Simulation summary

Task: estimate the RS-DDH result for CaSnTeO6 in P312, #149 (+2% uniaxial strain along [1-100]).
Answer: theoretical band gap 5.56 eV

Task: estimate the r²SCAN result for D022 TaPd3 (+1% biaxial strain in the (110) plane).
Answer: strain component in the direction normal to (110) -0.750 %

Q: What does r²SCAN give for AgSn2Se3 in Immm (-2% biaxial strain in the (001) plane)?
A: The V/N is 24.0 Å³ per atom.

Q: What does GGA-PBEsol give for Ti2Mo2CN in Imm2, #44 (-4.5% biaxial strain in the (100) plane, other dimensions held)?
A: The DOS within ~0.2 eV of E_F is 0.781 states/eV per atom, the elastic strain energy is 79.39 meV/atom and the half-trace of the in-plane stress tensor (compression negative) is -25.39 GPa.

Q: What does vdW-DF2 give for MgCdPbHgSe4 in I-4, #82 (at 6 GPa)?
A: The V/N is 30.0 Å³ per atom.

Task: estimate the MACE-MPA-0 (machine-learned potential) result for FeCoNi14 in Amm2 (remark: without LO-TO splitting).
Answer: top zone-centre optical mode 281 cm⁻¹

Q: What does HISS give for Ti4CoCu8Al3 in P4/mmm, #123 (-1.6% biaxial strain in the (001) plane) (remark: doubtful: the cells may be in different spin or electronic states, so their differences needn't come from the stated change)?
A: The net spin moment is 0.39 Bohr magnetons per atom.

Q: What does HSE06 give for UCd2O5 in C2/c, #15 (+3% biaxial strain in the (001) plane, other dimensions held)?
A: The theoretical E_g^dir is 3.891 eV and the harmonic average of the effective mass of holes over crystal directions is 2.466 m0.

Q: What does rev-vdW-DF2 give for Ge3As2Sb in C2/m (+3% biaxial strain in the (001) plane)?
A: The elastic strain energy is 12.54 meV/atom and the half-trace of the in-plane stress tensor (compression negative) is 2.532 GPa.

Task: estimate the PBEsol+DMFT result for MnB2 (manganese diboride) in P6/mmm, #191 (+1.2% uniaxial strain along [0001]).
Answer: highest long-lived on-site d-electron moment in the paramagnetic (PM) phase 1.581 μB and instantaneous d-shell moment (maximum over sites) 2.344 μB

Task: estimate the vdW-DF3-opt2 result for PbZnSe2 in Pmmn.
Answer: E_form -0.47 eV/atom

Task: estimate the rVV10 result for C2H6N4Se2 in P21/c (at 4.5 GPa) (remark: without LO-TO splitting).
Answer: top zone-centre optical mode 3257 cm⁻¹

Task: estimate the PBEsol+DMFT result for TiCo4Ga3 in I4/mmm, #139 (at 9 GPa).
Answer: highest long-lived on-site d-electron moment in the paramagnetic (PM) phase 0.251 μB, instantaneous d-shell moment (maximum over sites) 1.575 μB and quasiparticle mass renormalization 1.523

Q: What does evGW0@r²SCAN give for BaPtO3 (barium platinate) in P6322, #182?
A: The theoretical band gap is 4.28 eV.

Q: What does PBEsol+U give for AuScO2 in R-3m, #166?
A: The V/N is 13.5 Å³ per atom.

Task: estimate the SevenNet-0 (machine-learned potential) result for Mn2Co5 in R-3m, #166.
Answer: bulk elastic modulus 315 GPa